Task: estimate the HSEsol result for titanium vanadium chromium nitride (Ti$_3$VCrN$_5$) (R3m).
Answer: magnetic moment 0.4 μB per atom

Task: estimate the rev-vdW-DF2 result for Pt$_3$S$_6$Se$_4$V$_2$ (P3m1).
Answer: magnetic moment 0.2 μB per atom

Q: What does PBEsol give for trirutile CuO$_6$Ta$_2$ (-1.5% axial strain in the [110] direction)?
A: The magnetic moment is 0.1 μB per atom.

Q: What does PBEsol give for the Mn-Al-Ga compound Mn$_2$AlGa (P4/mmm)?
A: The magnetic moment is 0.9 μB per atom.